Simulation summary

SnAg4P10 in R3m was studied in DFT (r2SCAN), where its magnetization M equals 0.00 Bohr magnetons per atom. fergusonite lutetium niobate was studied in hybrid DFT (HSE06), where its magnetization M equals 0.00 Bohr magnetons per atom. Bi2CaTe4 in R-3m was studied in vdW-DF-cx, where its magnetization M equals 0.00 Bohr magnetons per atom. Within DFT (r2SCAN), CdAg4Ge2S7 in Cc is found to have a magnetization M of 0.00 Bohr magnetons per atom.